Calculated properties

According to r2SCAN+rVV10, a free-standing (101) slab of nonpolar orthorhombic (Pbcn) Hf<sub>0.5</sub>Zr<sub>0.5</sub>O<sub>2</sub> with 8 cation layers (indices based on a 4.9 × 5.7 × 5.2 Å unit cell, layered Hf/Zr ordering, 2 adsorbed H<sub>2</sub>O per face, 41 Å² surface cell) (remark: not checked against measurements) has a polymorph energy of the bulk from which the slab was cut, measured from the monoclinic (P21/c) bulk of 131.9 meV per cation. At the r2SCAN+rVV10 level, a free-standing (100) film of 6 cation layers cut from non-polar orthorhombic (Pbcn) ZrO2 (indexed on a 5.0 × 5.6 × 5.2 Å cell, with 1 HF taken up on each face per 29 Å² cell) (remark: not checked against measurements) shows a polymorph energy of the bulk from which the slab was cut, measured from the monoclinic (P21/c) bulk of 142.5 meV per cation. According to r2SCAN+rVV10, a free-standing (111) film of 2 cation layers cut from polar orthorhombic (Pca21) HfO2 (polar axis c, with 4 × (O replaced by 2 F) on each face per 45 Å² cell) (remark: not checked against measurements) has a polymorph energy of the bulk from which the slab was cut, measured from the monoclinic (P21/c) bulk of 44.8 meV per cation.